| formula | space group | system | method | remark | E_f [eV/atom] |
|---|---|---|---|---|---|
| RuNbO4 | Cmmm, #65 | - | PBEsol | - | -1.92 |
| CdZnGa4O8 | F-43m | - | rSCAN | doubtful: it includes the strain energy of another functional's geometry | -1.94 |
| PbSrHf2O6 | Fm-3m, #225 | - | PBEsol | - | -3.03 |
| Si3CGe2 | Cm, #8 | - | PET-MAD-S 1.6 (machine-learned potential) | - | 0.23 |
| BaCaTiSnO6 | I-4 | - | revPBE | doubtful: it includes the strain energy of another functional's geometry | -2.50 |
| Fe2CoNi | I4/mmm | - | PBEsol | - | 0.00 |
| Mg2CdZnSe4 | Pm, #6 | - | revPBE | doubtful: it includes the strain energy of another functional's geometry | -0.93 |
| AlInN2 | P4/nmm | - | AM05 | doubtful: it includes the strain energy of another functional's geometry | -0.47 |
| thortveitite-type zinc pyrovanadate | - | - | PW91 | doubtful: it includes the strain energy of another functional's geometry | -2.10 |
| SrZn2 | Cmmm, #65 | - | PBE+D3(BJ) | doubtful: it includes the strain energy of another functional's geometry | -0.19 |
| Co3PdB2 | Fmm2 | spins ferromagnetic | PBE | doubtful: it includes the strain energy of another functional's geometry | -0.08 |
| La3RuAl2O9 | P4/mmm, #123 | - | LAK | doubtful: it includes the strain energy of another functional's geometry | -3.20 |
| K3Sr | Pm-3m, #221 | - | optB88-vdW | - | 0.10 |
| MoCu | R-3m, #166 | - | PBEsol | - | 0.34 |
| GaAlN2 | P3m1, #156 | P3m1-ordered, unlike-pair fraction 33% | PET-OMAD-S (machine-learned potential) | - | -1.05 |
| MnIn2O4 | Fd-3m, #227 | - | PBE+U | - | -2.00 |
| Ge2BiSbSe5 | R3m, #160 | - | LDA | - | -0.22 |
| Ag5PS4Cl2 | Amm2 | - | PET-OMAD-S (machine-learned potential) | - | -0.29 |
| CoFe2 | Fmmm | - | PET-OMat-S (machine-learned potential) | - | -0.01 |
| ZrGeSi4O12 | C2 | - | MACE-MPA-0+D3(BJ) (machine-learned potential) | - | -2.82 |
| AgCo2Ni | Pmm2, #25 | - | PET-OMat-S (machine-learned potential) | - | 0.31 |
| SnSi11 | Cm, #8 | - | PBE | - | 0.05 |
| Al5P3As2 | R3m, #160 | - | PET-OMat-S (machine-learned potential) | - | -0.56 |
| Al2AsSb | R3m, #160 | - | WC | - | -0.28 |
| Ag5CuSn2 | Pmm2, #25 | - | r2SCAN | - | 0.06 |
| LaSn2Pb | P4/mmm, #123 | - | PBE | - | -0.53 |
| InBN2 | P-6m2, #187 | - | rVV10 | - | 1.18 |
| MnBiTe3 | C2/m, #12 | - | LDA | - | -0.05 |
| Li2BaMgP2O8 | P-3m1, #164 | - | TPSS | doubtful: it includes the strain energy of another functional's geometry | -2.59 |
| half-Heusler HfNiSi | - | - | PBEsol | - | -0.85 |
| SnGe3Se4 | Cm, #8 | - | r2SCAN | doubtful: it includes the strain energy of another functional's geometry | -0.21 |
| InAlPAs | P3m1, #156 | - | PBE | doubtful: it includes the strain energy of another functional's geometry | -0.34 |